With r2SCAN+rVV10//rev-vdW-DF2, we obtain for Ru(PF3)4 on the (0001) surface of ruthenium precovered with 7.5 oxygen atoms per nm² (surface cell area 1.59 nm²) (remark: the same calculation in rev-vdW-DF2 missed its lab check on clean surfaces; an adsorbed state may be short-lived) an E_form using solid Ru and HF, PH3 and H2 gases as references of -9.92 eV and a shift in adsorption energy vs. the clean surface (positive if weaker) of 1.17 eV.
Calculations on MoO(C2H5)Cl2 adsorbed on Mo(110) with rev-vdW-DF2 (remark: this method missed its lab check) yield a formation energy referenced to solid Mo and gas-phase CH4, HCl, H2O and H2 of -3.31 eV.